The aluminum vacancy in rhombohedral Al5Mo (R-3c) was studied in r²SCAN + transition-state theory with r²SCAN vibrations (remark: this method missed its lab check on diffusion in compounds), where its log10 D_defect (cm²/s) at 300 °C, in-plane (⊥ c) equals -6.9.
Within PBEsol on HSE06 geometries, a hafnium–oxygen divacancy in hafnon (hafnium orthosilicate) (charge -3, spin 1/2, about Cs symmetry, nucleus: Hf with 7 O at 1.97 to 2.28 Å, 3.11 Å from the atom with the most spin) (remark: the isotropic part lacks core polarization) is found to have an A_iso(¹⁷⁷Hf) of 10.1 MHz and a dipolar ¹⁷⁷Hf hyperfine coupling constant T (A∥ = a_iso + 2T) of 2.87 MHz.
A gain peak (mostly the Si-H stretch of SiH3 bonded to Si) in the infrared difference spectrum (after less before, reacting groups only, field normal to the surface, 20 cm-1 line width) of the step Si2H6(g) → Si2H5* + H* (at the two atoms of one dimer (bare Si and bare Si)) on clean Si0.25Ge0.75(001)-2×1 (2.5 nm² cell) was studied in r²SCAN+rVV10 (remark: not checked against measurements; this method's intensities are noisy on Si and Ge, and weak ones by twofold or more; the product may have lower forms), where its height-matched single-line IR intensity gained per simulation cell equals 57 km/mol.
Within r2SCAN, a Ge dangling bond (backed by two Ge and one O) with added OH near the interface of HfO2 on Ge(001) (in the germanium layer, 0.3 Å away from interface 2 with HfO2, bottom (001) face) (remark: one site in one model; the passivant also bonds to other atoms; this method missed its lab check) is found to have a bond length O-H (q = 0) of 1.041 angstrom, a harmonic O-H stretching-mode wavenumber (q = 0) of 2237 cm⁻¹, a harmonic O-D stretching-mode wavenumber in the 0 charge state of 1629 cm⁻¹ and an anharmonic O-D stretch wavenumber at charge state 0 of 1087 cm⁻¹.